First-principles data

FrGaP in Immm, neutral Fr vacancy, 30-atom cell, from the pure elements by r²SCAN+SOC -> formation energy 1.69 eV
Sr4Ga3Ge in Pmm2, neutral O interstitial, 32-atom cell, from the pure elements by BEEF-vdW (remark: doubtful: it includes the strain energy of another functional's geometry) -> formation energy -4.35 eV
Au2AgIn2 in Pmmn, neutral Au vacancy (next to 2 Ag and 6 In), 30-atom cell, from the pure elements by BEEF-vdW (remark: doubtful: it includes the strain energy of another functional's geometry) -> formation energy 0.25 eV
Ga3AuCa4 in #25, neutral calcium-site vacancy (next to 4 Au and 3 Ga), 32-atom simulation cell, with respect to the elemental phases by r2SCAN -> formation energy 1.86 eV
Zn2AgMg in #119, neutral antisite zinc on the silver sublattice, 32-atom simulation cell, with respect to the elemental phases by r²SCAN+SOC (remark: doubtful: it includes the strain energy of another functional's geometry) -> formation energy 0.27 eV
Ga4Rh2Mn in #123, neutral gallium-site vacancy, 28-atom simulation cell, with respect to the elemental phases by PBEsol -> formation energy 1.92 eV
TlLaSe2 in #166, neutral antisite selenium on the thallium sublattice, 28-atom simulation cell, with respect to the elemental phases by MACE-MPA-0 (machine-learned potential) -> formation energy 3.29 eV
Ga2In2Ca in #139, neutral interstitial calcium, 25-atom simulation cell, with respect to the elemental phases by r²SCAN+D3(BJ)-ATM -> formation energy 1.60 eV